We ran LAK on tetragonal Sn4AuIn3Cu4 [#121] (remark: doubtful: it includes the strain energy of another functional's geometry) and found that its mixing enthalpy with respect to P42/mmc CuInSn and P42/mmc CuAuSn is 6.318 meV per atom. When tetragonal Sn4Au3InCu4 [#121] is calculated with LDA (remark: doubtful: it includes the strain energy of another functional's geometry), the mixing enthalpy with respect to P42/mmc CuInSn and P42/mmc CuAuSn is -10.62 meV per atom.